When the aqueous cleavage of the Si-O bond of Si(OSi(OH)3)(OH)2-OSi(OH)3 (a cluster model of SiO2) by HF with H3O⁺ (3 additional explicit water molecules, 1 M preassociated etchant, associative pathway) is calculated with ωB97M-V/C-PCM//B3LYP-D4 (remark: this method missed its lab check), the relative Gibbs energy of the post-reaction complex (25 °C, separated reactants as zero) is 4.7 kJ/mol.
We ran r2SCAN-D4/SMD//B3LYP-D4 on the aqueous cleavage of the In-O bond of In(OH)2(H2O)-OZn(OH)(H2O)2 (a cluster model of an oxide of In, Ga, Zn or Sn, such as IGZO or ITO) by oxalic acid (plus 3 explicit H2O, etchant conc. 1 M, route beginning with attachment of the incoming group to the metal) (remark: this method missed its lab check; includes the metal's uptake of water; the metal may hold too few waters; forms with a further bridge, which can be much lower, were left out) and found that its relative Gibbs energy of the post-reaction complex (25 °C, separated reactants as zero) is -77.3 kJ/mol.
When the aqueous oxidation of the Si-H bond of Si(SiH3)(NH2)(OH)-H (a cluster model of silicon with nitrogen) by H2O2 (3 extra explicit H2O, [etchant] = 1 M, multistep oxidation pathway) is calculated with PBE0-D3(BJ)/SMD//B3LYP-D4 (remark: this method missed its lab check), the relative Gibbs energy of the post-reaction complex (25 °C, separated reactants as zero) is -430.3 kJ/mol.
We ran ωB97M-V/SMD//B3LYP-D4 on the aqueous cleavage of the Si-O bond of SiF3-OB(OH)3⁻ (a cluster model of borosilicate glass) by water (in neat water with 3 additional explicit waters, associative route) (remark: this method missed its lab check) and found that its relative Gibbs energy of the post-reaction complex (25 °C, separated reactants as zero) is -1.2 kJ/mol.
When the aqueous reaction In(OH)₂(H₂O)-OSi(OH)₃ + HF (In–O cleavage, In silicate cluster model) (plus 3 explicit H2O, etchant conc. 1 M, route beginning with attachment of the incoming group to the metal) is calculated with r2SCAN-D4/SMD//B3LYP-D4 (remark: this method missed its lab check; includes the metal's uptake of water; the metal may hold too few waters; forms with a further bridge, which can be much lower, were left out), the relative Gibbs energy of the post-reaction complex (25 °C, separated reactants as zero) is -44.9 kJ/mol.
When the aqueous cleavage of the Ge-Si bond of GeH2(OH)-SiH3 (a cluster model of SiGe) by OH⁻ (3 further explicit waters, etchant at 1 mol/L, associative path) is calculated with ωB97M-V/C-PCM//B3LYP-D4 (remark: this method missed its lab check), the relative Gibbs energy of the post-reaction complex (25 °C, separated reactants as zero) is -3.6 kJ/mol.
When the aqueous cleavage of the Si-Ge bond of Si(GeH3)2F-GeH3 (a cluster model of SiGe) by water (3 further explicit waters, in pure water, associative path) is calculated with ωB97M-V/SMD//B3LYP-D4 (remark: this method missed its lab check), the relative Gibbs energy of the post-reaction complex (25 °C, separated reactants as zero) is -62.1 kJ/mol.
When the OH⁻-induced splitting of the Si–N bond of the water-solvated silicon nitride cluster Si(NH₂)₂F-NHSiH₃ (associative attack at 1 molar etchant, with 3 more water molecules included explicitly) is calculated with DLPNO-CCSD(T)/CBS//B3LYP-D4 plus ωB97M-V/SMD solvation (remark: this method missed its lab check), the relative Gibbs energy of the post-reaction complex (25 °C, separated reactants as zero) is -26.2 kJ/mol.